Calculated properties

At the r2SCAN+rVV10//rev-vdW-DF2 level, the transfer of one CH$_{3}$CH(CH$_{2}$)CH$_{3}$ ligand from adsorbed Al(CH$_{3}$CH(CH$_{2}$)CH$_{3}$)2(Me-amd) to the Al/Sc-terminated Al$_{3}$Sc(111) surface to leave adsorbed Al(CH$_{3}$CH(CH$_{2}$)CH$_{3}$)(Me-amd) (Me-amd: N,N'-dimethylacetamidinate) (remark: this method puts whole depositions too far uphill) shows a Δ$_{r}$E for separately adsorbed species of -0.40 eV. At the B3LYP-D4/C-PCM with no outer waters level, aqueous [Ga(C2H3N3)(OH)(H2O)4]²⁺ (octahedral, singlet, ligand bound by 1 ring N, protonated at ring N; ligand, in any protonation state: 1,2,3-triazole) shows a Ga–N(ring) bond length of 2.049 angstrom, a bond length R(Ga–OH) of 1.851 angstrom, a d$_{min}$(Ga–OH2) of 2.054 angstrom and a Ga–H2O bond length (max) of 2.073 angstrom.